Calculated properties

Calculations on the reaction Al(hfac)* + F* + Hhfac(g) → Al(hfac)2* + HF(g) at a top Al atom (originally bonded to 3 F and 3 O) on fluorine-passivated α-Al<sub>2</sub>O<sub>3</sub>(0001) with 10.2 fluorine atoms per nm² (restructured surface, 1.37 nm² supercell) with rev-vdW-DF2//r²SCAN+rVV10 (remark: not checked against measurements; a state may be metastable; the starting site has a lower form; the surface has many rebuilt forms, and lower ones may exist) yield a ΔE of ligand uptake of 0.09 eV.

Calculations on an O atom (bonded to 2 In and 1 Zn; 2.99 Å from the defect) at an O vacancy holding one H (charge -1; as H on metal; the missing O was bonded to 2 In and 1 Ga; nearest metals Ga at 1.8 Å, In at 2.2 Å, Zn at 2.7 Å, Ga at 3.0 Å and In at 3.2 Å) in low-density a-InGaZnO<sub>4</sub> (ρ = 4.75 g/cm³) with r2SCAN (remark: such values missed their lab check; a learned potential made the glass; it may ionize in a larger cell; metals trap two of the electrons, and in HSE06 such forms are almost never as stable as charge +1) yield an oxygen-17 quadrupolar coupling C_Q of 5.53 MHz and an electric field gradient asymmetry parameter of 0.12.

With r²SCAN+rVV10, we obtain for polar orthorhombic (Pca21) HfO<sub>2</sub> with Ba on 3.12% of the cation sites and compensating vacancies on 1.56% of the O sites ((111) layer strained biaxially by +1%, random alloy modelled by a single Hf<sub>31</sub>BaO<sub>63</sub> SQS, no domain walls, long axis as 1 and polarization direction as 3, fluorite taken as the nonpolar reference) (remark: not checked against measurements) a C44 of 92 GPa, a C55 of 84 GPa and a C66 of 120 GPa.

With optB88-vdW//rev-vdW-DF2, we obtain for the reaction Ti(N(CH3)2)4* → Ti(N(CH3)2)3* + N(CH3)2* on Si-terminated C54-TiSi2(111) (remark: this method puts whole depositions too far uphill) a surface reaction energy ΔE, each adsorbate in its own cell of -0.29 eV.

Calculations on the reaction butanal → C4H8O* (in which its C bonds to the surface's O) on hydroxylated m-ZrO<sub>2</sub>(-111) with 4.5 × 10¹⁴ bridging OH/cm² (A = 1.33 nm², P = 10 Pa) with transition-state theory on r²SCAN+rVV10 (remark: this method missed its lab check on sticking probabilities; a higher saddle may lie on the way; includes a rearrangement of the surface; no saddle was found) yield a log₁₀ of the forward reaction rate per surface site (s⁻¹) at 250 °C, back reaction ignored of 4.4.

Calculations on SnH<sub>2</sub>F⁺ formation from gas-phase SnH<sub>2</sub>F<sub>2</sub> (e⁻ + SnH<sub>2</sub>F<sub>2</sub> → SnH<sub>2</sub>F⁺ + F + 2e⁻) with B2GP-PLYP-D3(BJ)//ωB97X-D3(BJ) (remark: not checked against measurements) yield a thermochemical threshold E<sub>th</sub>(0 K) of 13.07 eV.

With r²SCAN+rVV10, we obtain for a top Hf atom (originally bonded to 5 F and 1 O) carrying 3 C2H5 (the surface has 3 F fewer) on a-HfO<sub>2</sub> with 6.7 F/nm² (1.19 nm² surface cell) (remark: one patch of a glass that a learned potential made; the surface is metastable, as it has a lower form) an atoms-in-molecules (AIM) Bader charge of Hf of 2.52 e, a total ligand charge by Bader partitioning of -1.68 e, an outward displacement Δz of the hafnium atom of -0.04 angstrom, a shortest Hf–surface bond length of 1.96 angstrom and a number of bonds anchoring the hafnium atom to the surface that remain of 3.

With r²SCAN ΔSCF, we obtain for a Hf atom (bonded to 6 O at 1.99 to 2.21 Å; bonded to the added O; 3.1 Å into the monoclinic HfO2(010) from the electrode's outer plane) at interstitial O (1.7 Å into the monoclinic HfO2(010) from the electrode's outer plane) in a stack of TiN(001)/monoclinic HfO<sub>2</sub>(010)/TiN(001) capacitor with excess oxygen (3.7 atoms/nm²) (remark: atoms' shifts narrowly missed their lab check; one small model of the interface; includes a wider rearrangement of the stack; a final state screened by an electron from the metal, up to 1 eV under the poorly screened one; the frozen core made Hf's shifts 21% too large in test molecules) a Hf 4f CLS vs. the same atom with the defect absent of -0.50 eV.

With scalar-relativistic LDA, we obtain for an isolated Ca⁰–Sb⁰ atom pair (lowest-energy electronic solution found, head-on encounter, energy as E<sub>CM</sub>) (remark: not checked against measurements) a minimum internuclear distance at a collision energy of 1 eV of 2.084 angstrom, a minimum internuclear distance at a collision energy of 3 eV of 1.946 angstrom, a minimum internuclear distance at a collision energy of 10 eV of 1.707 angstrom, a minimum internuclear distance at a collision energy of 30 eV of 1.439 angstrom, a minimum internuclear distance at a collision energy of 100 eV of 1.133 angstrom and a minimum internuclear distance at a collision energy of 300 eV of 0.851 angstrom.

Calculations on the reaction HfCp(OMe)3 → C8H13HfO3* + H* (by C-H scission; HfCp(OMe)3 = (cyclopentadienyl)trimethoxohafnium) at a full inhibitor layer of bis(dimethylamino)dimethylsilane (bound by SiMe2(NMe2)2 → SiC4H12N* + C2H6N*; 1.3 per nm²), less one molecule per cell, on W (110), bare (A = 1.48 nm², P = 10 Pa) with transition-state theory on rev-vdW-DF2//r²SCAN+rVV10 (remark: not checked against measurements; with estimated vibrations) yield a base-10 logarithm of the per-site net rate in s⁻¹ at 150 °C, assuming no competing reactions of 4.1, a base-10 logarithm of the per-site net rate in s⁻¹ at 250 °C, assuming no competing reactions of 4.1 and a base-10 logarithm of the per-site net rate in s⁻¹ at 350 °C, assuming no competing reactions of 4.1.

With r²SCAN on r²SCAN+rVV10 geometries, we obtain for one N2 molecule in amorphous SiBCN with 8% H (modelled as Si28B24N54C8H10) (remark: not checked against measurements; the glass is a bond-switching model; for the intact gas, which may also react with the glass; in some cells what the saddle joins is unconfirmed, or the top is approximate, as no saddle converged, or counted from a lower form of the glass) a median percolation barrier for permeation through 5 glass cells, each measured from the free gas of 1.57 eV.

Calculations on Ru(CH<sub>3</sub>)Cl(CO)<sub>3</sub>(a) → RuCl(CO)<sub>3</sub>(a) + CH<sub>3</sub>(a) on the ruthenium (0001) surface with optB88-vdW//rev-vdW-DF2 (remark: this method puts whole depositions too far uphill) yield a surface reaction energy ΔE, each adsorbate in its own cell of -0.70 eV.

With PBEsol, we obtain for a perovskite (SrTiO<sub>3</sub>)_4 cell with In occupying 1 and Nb occupying 1 of the Ti positions (lowest-energy configuration found, zero stress, space group P1, pseudocubic axes a ≤ b ≤ c, single-domain response at 0 K and constant strain) (remark: the same calculation in r2SCAN+rVV10 missed its lab check; functionals disagree on how polar it is; the cell is polar, so this may be a frozen ferroelectric's response; omits the quantum motion that keeps real SrTiO3 non-polar) an average static dielectric constant of 75.0, a static relative permittivity along the a axis of 52.0, a b-axis static dielectric constant of 64.7 and an ε<sub>c</sub>(0) of 108.

With transition-state theory on r²SCAN+rVV10, we obtain for the reaction Si-CH3 + NH3 → Si-NH2 + CH4 of one molecule with one Si-CH3 bond in OSG (SiCOH) with two methyl groups per three Si atoms (modeled as Si<sub>27</sub>C<sub>18</sub>O<sub>45</sub>H<sub>54</sub>) (one site picked for a low-lying TS, d(Si–C) = 1.83 Å, attacked Si bound to 3 O + 1 C, leaving C to 3 H + 1 Si, ∠Si–C–X = 110°, 110°, 113°) (remark: not checked against measurements; the glass is a bond-switching model; no tunnelling or back reaction) a pre-exponential factor including the ZPE term at 25 °C (log10 of the value in s⁻¹) of 16.0, a log10 rate coefficient (s⁻¹, molecule already at the bond, 400 °C) of 3.2, a common logarithm of the rate per bond in s⁻¹ at sorption equilibrium with 1 bar of gas at 400 °C of -7.5, a pre-exponential factor including the ZPE term at 400 °C (log10 of the value in s⁻¹) of 14.4, a log10 rate coefficient (s⁻¹, molecule already at the bond, 900 °C) of 7.5 and a common logarithm of the rate per bond in s⁻¹ at sorption equilibrium with 1 bar of gas at 900 °C of -1.7.

Calculations on the reaction cyclo[CH(O)CHCHCHCH]* → (Cp)* + O* on Rh(111) precovered with 9.9 O per nm² (surface cell area 1.01 nm²) with rev-vdW-DF2 (remark: this method missed its lab check on clean surfaces' barriers; the layer rearranges into a higher form than its reference, and a lower one may exist; the search may have missed a lower arrangement of the layer) yield a reaction barrier measured from the adsorbed reactant of 1.23 eV, an E<sub>a</sub> of the reverse step, with the products adsorbed apart as the reference of 1.45 eV and a difference in gas-referenced transition-state energy between the covered and clean surfaces (covered − clean) of 2.64 eV.

With rev-vdW-DF2, we obtain for a parallel-stacked heterobilayer of SnS<sub>2</sub> on GaS sliding from the AbbA BcA to the AbbA CaB configuration (site order bottom to top, uppercase = anion, coherently strained layers) (remark: not checked against measurements; sensitive to the choice of valence shells) an interlayer binding energy (in AbbA BcA stacking) of 16.24 meV/Å², a sliding barrier (out of AbbA BcA stacking) of 15.69 meV per unit cell, a sliding barrier per area (out of AbbA BcA stacking) of 1.371 meV/Å², a sliding barrier (out of AbbA CaB stacking) of 12.69 meV per unit cell and a peak interlayer shear stress (out of AbbA BcA stacking) of 309 MPa.

With r²SCAN-D4//ωB97X-D3(BJ), we obtain for the product complex of the gas-phase ligand exchange Pt(CH3)2(cod) + AlH3 → PtH(CH3)(cod) + AlH2(CH3) (singlet; cod: 1,5-cyclooctadiene) (remark: not checked against measurements) an enthalpy at 298 K with respect to the infinitely separated reactants of -150.7 kJ/mol.

With r2SCAN, we obtain for the Lu-rich antiphase boundary on (1 0 1) with displacement vector 1/2[1 -1 0] in L12 Al3Lu a maximum interstitial hole radius, hole centre to nearest atom centre of 2.10 angstrom.

With rev-vdW-DF2//r²SCAN+rVV10, we obtain for the reaction O-Mo(NtBu)2(NMe2)* → O-Mo(NtBu)(NMe2)(NH)* + Me2C=CH2 (alkene elimination; following O-H* + Mo(NtBu)2(NMe2)2 → O-Mo(NtBu)2(NMe2)* + HNMe2; the grafted Mo is bonded to one O of the surface) on α-cristobalite SiO2(101) with 4.9 single silanols per nm² (1.63 nm² cell) (remark: not checked against measurements; a lower path may exist) an activation energy from an intermediate of 2.14 eV, a reverse barrier from an intermediate of 0.79 eV and an overall energy barrier including desorption (largest rise from any state to a later one) of 2.15 eV.

Calculations on one Al atom on free-standing monolayer InSe with one Se vacancy in the upper face with r²SCAN+rVV10 (remark: this method missed its lab check; a lower state that displaces an atom of the sheet isn't counted) yield an E<sub>sheet</sub> + E<sub>free</sub> atom − E<sub>sheet</sub>+atom at the most stable site of 2.66 eV, a most favourable site energy per Al atom relative to bulk Al of 1.08 eV and a lowest-energy-site energy with respect to an adatom on the pristine monolayer of -1.59 eV.

Calculations on r-TiO<sub>2</sub> (rutile phase) ((110) film strained 25% of the way to the lattice of SnO2, space group Imma) with r²SCAN+rVV10 (remark: not checked against measurements; its symmetry isn't settled) yield an O character of the VBM of 0.98 and a Ti weight at the conduction band minimum (CBM) of 0.97.

With r2SCAN, we obtain for one phosphorus atom captured by a single vacancy in Ir (Fm-3m) (relative to the vacancy-free host, P adjacent to 12 Ir, PH<sub>3</sub> as P source and H<sub>2</sub> as by-product) (remark: not checked against measurements) a solution energy E<sub>sol</sub> excluding zero-point energy of 1.28 eV and a zero-point-corrected energy of solution ΔE<sub>sol</sub> of 1.07 eV.

With HISS, we obtain for a single N-for-O substitution in an amorphous oxide with cation composition In:Ga:Zn = 3:1:1 (O site originally coordinated by two Zn (1.91, 1.94 Å) and one In (2.10 Å), Fermi level at the CBM, referenced to ½N<sub>2</sub> and ½O<sub>2</sub>) (remark: a learned potential made the glass; not checked against measurements, and a related check on crystals missed; a single hole may be bound too weakly; one site in one model; may include the glass's own relaxation) a ΔE<sub>f</sub> (charge 0) of 4.44 eV.

With HSE06, we obtain for interstitial Mo in wurtzite CdS (P63mc) (with the pure elements as reservoirs) (remark: a lower state may be missing; a hybrid suits this metal reservoir poorly; not checked against measurements) a defect formation energy at mid-gap of 2.50 eV, a defect charge state q (E<sub>F</sub> at midgap) of 3 e, a charge-state +3 formation energy (E<sub>F</sub> at the VB maximum) of -0.84 eV, a charge-state +2 formation energy (E<sub>F</sub> at the VB maximum) of 0.36 eV, a charge-state +1 formation energy (E<sub>F</sub> at the VB maximum) of 2.23 eV and a charge-state 0 formation energy (E<sub>F</sub> at the VB maximum) of 4.44 eV.

Calculations on MoOF adsorbed on Mo(111) with detailed balance with unit sticking on rev-vdW-DF2 (remark: this method missed its lab check on binding energies) yield a log10(k<sub>des</sub>/s⁻¹) at 200 °C of -50.7, a log10(k<sub>des</sub>/s⁻¹) at 300 °C of -38.6 and a log10(k<sub>des</sub>/s⁻¹) at 400 °C of -30.2.

Calculations on gaseous TiCl(NH2)2 (name: diamidochlorotitanium) with ωB97X-D3(BJ) yield a Hirshfeld charge of the titanium atom of 0.52 e, a Hirshfeld charge of the chlorine atom of -0.24 e, a partial charge carried by each NH₂ moiety in the Hirshfeld scheme of -0.14 e, a Hirshfeld spin density on Ti of 0.99, a Hirshfeld spin density on Cl of 0.01 and a Hirshfeld spin population on each NH2 ligand of 0.00.

Calculations on H<sub>Se</sub> in cristobalite-like GeSe<sub>2</sub> (I-42d) with DD-RSH-CAM (remark: a charge may not be stable; this method missed its lab check) yield a (+/0) level relative to the valence band maximum of 1.19 eV, a (+/0) level's depth below the conduction band minimum of 1.68 eV, a (0/-) level relative to the valence band maximum of 1.22 eV and a (0/-) level's depth below the conduction band minimum of 1.65 eV.

With DD-PBE0 on HSE06 geometries, we obtain for a Si<sub>Ga</sub>-V<sub>Ga</sub> pair in GaN (q = -1, S = 1/2, approximately C1 symmetry) a N↑ − N↓ summed over all Ga atoms of -0.01 electrons, a N↑ − N↓ summed over all N atoms of 1.01 electrons and a N↑ − N↓ summed over all Si atoms of 0.00 electrons.

Calculations on the intermediate in the aqueous cleavage of the Ge-F bond of Ge(OH)3-F by acid hydrolysis with H3O⁺ (3 further explicit waters, etchant at 1 mol/L, associative path; at this point: adduct) with B3LYP-D4/C-PCM yield a length of the Ge–F bond to the leaving group of 1.830 angstrom.

Calculations on the reaction Al(EtCp)(CH3)* → Al(CH3)* + (EtCp)* on Al/Co-terminated CoAl(110) with harmonic transition-state theory on optB88-vdW//rev-vdW-DF2 (remark: the same calculation in rev-vdW-DF2 missed its lab check on barriers) yield a log₁₀ of the forward rate constant k<sub>f</sub> (s⁻¹) at 200 °C of 8.3, a log₁₀ of the forward rate constant k<sub>f</sub> (s⁻¹) at 300 °C of 9.2, a log₁₀ of the forward rate constant k<sub>f</sub> (s⁻¹) at 400 °C of 9.8 and a log10(k<sub>rev</sub>/s⁻¹) at 300 °C, per site at unit coverages of 7.2.

With optB88-vdW//rev-vdW-DF2, we obtain for the reaction Mo(OH)* → Mo* + OH* on Mo/N-terminated β-Mo2N(001) (remark: the same calculation in rev-vdW-DF2 missed its lab check) a reaction barrier measured from the adsorbed reactant of 0.90 eV.

With r²SCAN+rVV10, we obtain for the reaction Al-O + H2O → Al-OH + H-O of one molecule with one Al-O bond in amorphous MgAl2O4 (at one 1.83 Å bond picked for a low transition state, with the attacked Al bonded to 4 O, and the leaving O to 3 Al at angles of 112° and 131° to the bond) (remark: this method missed its lab check on reaction energies; a learned potential made the glass; other bonds change too; the search is unsure in glasses with a metal; includes a lasting rearrangement of the glass) a reaction Gibbs energy at 25 °C and 1 bar partial pressure of each gas of 0.03 eV, a reaction Gibbs energy at 400 °C and 1 bar partial pressure of each gas of 0.70 eV and a reaction Gibbs energy at 900 °C and 1 bar partial pressure of each gas of 1.55 eV.